SnSi2 in #8
functional: DFT (PBE)
remark: doubtful: it includes the strain energy of another functional's geometry
heat of formation: 0.14 eV/atom

CoPt2NiSi2 in R3m, (11-20) surface, 5.7 Å film
functional: DFT (PBEsol)
work function φ: 5.07 eV

HfSiO4 in #65, (010) face, 16.3 Å thin film
functional: HSE06@PBE
calculated band-gap energy: 3.35 eV
expt.: bulk HfSiO4 (amorphous): band gap 6.0 eV

Co2NiSi6 in #71, (100) face, 7.6 Å thin film
functional: DFT (PBE)
⟨dNN⟩: 2.319 angstrom
film thickness (nucleus to nucleus): 5.886 angstrom
minimum interatomic distance: 2.289 angstrom

rock-salt GeS in #225
functional: DFT (PBE)
a-axis lattice constant: 5.437 angstrom
crystallographic density Dx: 4.326 g/cm^3
⟨dNN⟩: 2.719 angstrom
average distance from S to its 6 nearest neighbors: 2.719 angstrom
expt.: GeS (amorphous): density 3.31 g/cm³

TiAl3 in #12, V_Al× defect (next to 12 Al), Ti-rich case, periodic cell with 24 atoms
functional: DFT (PBEsol)
energy of formation: 0.75 eV

α-NaFeO2-type KBiS2, (11-20) face, 6.2 Å thin film
functional: WC
electron affinity (EA): 3.34 eV

moganite (SiO2) in #15, (001) face, 10.3 Å thin film
functional: DFT (PBEsol)
electron affinity (EA): 4.79 eV
expt.: SiO2 (amorphous): electron affinity 0.9 eV (300 K, approximate)

InAlP2 in P3m1, (11-20) surface, 4.0 Å film
functional: DFT (PBEsol)
surface energy per unit area: 0.64 J/m²

Hf4CN2 in #67, C_N× defect (site 2 of 2), relative to the pure elements, supercell of 28 atoms
functional: DFT (PBEsol)
energy of formation: 1.96 eV

Mg5Ge in #155, V_Mg× defect (next to 3 Ge and 9 Mg), Mg-rich case, periodic cell with 24 atoms
functional: DFT (r2SCAN)
remark: doubtful: it includes the strain energy of another functional's geometry
energy of formation: 0.33 eV

ZrS2 in #164, 2D sheet, 5-layer slab
functional: DFT-LDA
electron affinity (EA): 5.68 eV

WTaN2 in #187, V_N× defect, periodic cell with 36 atoms
functional: DFT (PBEsol)
mean outward relaxation of the nearest neighbours around the defect: -0.014 angstrom
greatest distance moved by any host atom: 0.051 angstrom

ordered Hg0.125Zn0.875Se in #6
functional: GLLB-SC
direction-averaged hole mass mh (harmonic mean): 0.309 mₑ

HfZrSi2O8 in I-4m2, neutral Si vacancy (site 2 of 2), 36-atom cell, from the pure elements
functional: PW91
remark: doubtful: it includes the strain energy of another functional's geometry
energy of formation: 14.24 eV

ordered Sn0.125Ge0.25Si0.625 in #160, V_Sn× defect, relative to the pure elements, supercell of 32 atoms
functional: MACE-MPA-0 (machine-learned potential)
energy of formation: 1.69 eV

hexagonal ReB2 in #194
functional: RPBE
remark: doubtful: it includes the strain energy of another functional's geometry
heat of formation: -0.41 eV/atom

HfWN2 in #187, (11-20) face, 8.8 Å thin film
functional: DFT (PBE)
surface energy per unit area: 2.30 J/m²

hexagonal-diamond Ge, (10-10) face, film thickness: 13.8 Å, termination: H
functional: DFT (PBE)
ionization potential: 3.70 eV

rock-salt LaTe in Fm-3m, Br substituting for Te, 1 in 16
functional: rSCAN
electronic density of states near the Fermi level (within about 0.4 eV): 0.693 states/eV per atom

ZnSiN2 in #160, (11-20) face, 6.2 Å thin film
functional: PET-OMat-S (machine-learned potential)
surface energy per unit area: 1.07 J/m²

rhombohedral Al4C3, (11-20) face, 5.0 Å thin film
functional: WC
electron affinity (EA): 4.39 eV

SiC in #166, (11-20) face, 7.7 Å thin film
functional: Tersoff (force field)
surface energy per unit area: 2.30 J/m²
expt.: SiC (hexagonal, P63mc): mean surface energy 3 J/m²

W6Mo in #12, (110) face, 13.0 Å thin film
functional: EAM (force field)
surface energy per unit area: 2.82 J/m²

Ga3PAsSb in #156, V_Ga× defect (next to 3 As and 1 Sb), periodic cell with 24 atoms
functional: DFT-LDA
remark: doubtful
M_tot per cell: 0.000 Bohr magnetons
largest atomic spin magnetic moment: 0.000 Bohr magnetons

LaScBiAlO6 in #146
functional: SevenNet-0 (machine-learned potential)
bulk modulus B: 124 GPa

Bi2Sb2Se3Te3 in Cm, (010) surface, 8.4 Å film
functional: PBE+D3
remark: doubtful: it includes the strain energy of another functional's geometry
surface energy per unit area: 0.43 J/m²

AuI in P42/ncm, sheet, 3 layers
functional: PBE+D3(BJ)
ionization potential: 4.83 eV

beta-Sn3N4
functional: DFT (r2SCAN)
remark: doubtful
direction-averaged hole mass mh (harmonic mean): 2.594 mₑ

B3N2P in #8, (010) face, 6.7 Å thin film
functional: DFT (PBE)
surface energy per unit area: 1.63 J/m²

ordered In0.5Ga0.5Te in #186, 2D sheet, 3-layer slab
functional: PBE+D3(BJ)
remark: doubtful
ionization potential: 4.67 eV

Al6P5N in #157, N_i× defect, relative to the pure elements, supercell of 36 atoms
functional: vdW-DF
remark: doubtful: it includes the strain energy of another functional's geometry
energy of formation: 1.40 eV